[PBE] hcp technetium in P6_3/mmc, no. 194, (0001) slab, 13.2 Å thin film: surface formation energy = 2.20 J m⁻²
[PET-MAD-S 1.6 (machine-learned potential)] InAlPSb in P3m1, no. 156, (11-20) slab, 6.4 Å thin film: surface formation energy = 0.45 J m⁻²
[r²SCAN] TiSiGe in F222, (110) surface, 6.3 Å film (remark: doubtful: it includes the strain energy of another functional's geometry): surface formation energy = 1.61 J m⁻²
[SevenNet-0 (machine-learned potential)] VNbS4 in Cmmm, no. 65, (100) slab, 4.1 Å thin film: surface formation energy = 0.67 J m⁻²
[r²SCAN] Ca4Bi2O in I4/mmm, no. 139, (100) slab, 11.7 Å thin film (remark: doubtful: it includes the strain energy of another functional's geometry): surface formation energy = 0.96 J m⁻²
[PBEsol] trititanium pentaoxide in Cmcm, no. 63, (001) slab, 5.0 Å thin film: surface formation energy = 1.01 J m⁻²
[r²SCAN] Heusler LuAu2In, (110) slab, 7.4 Å thin film (remark: doubtful: it includes the strain energy of another functional's geometry): surface formation energy = 1.03 J m⁻²
[PBE] CdHgSSe in R3m, (11-20) surface, 8.5 Å film (remark: doubtful: it includes the strain energy of another functional's geometry): surface formation energy = 0.19 J m⁻²
[PBE] NbTiO4 in Cmmm, no. 65, (010) slab, 10.2 Å thin film: surface formation energy = 0.47 J m⁻²
[CHGNet 0.3.0 (machine-learned potential)] beta-Ga2O3 in C2/m, (100) surface, 17.9 Å film: surface formation energy = 0.26 J m⁻²
[PET-MAD-S 1.6 (machine-learned potential)] LiCu2Cd in P6_3/mmc, no. 194, (10-10) slab, 11.0 Å thin film: surface formation energy = 1.30 J m⁻²
[PBEsol] Hf2Zr2CN3 in P-3m1, no. 164, (11-20) slab, 7.9 Å thin film: surface formation energy = 3.04 J m⁻²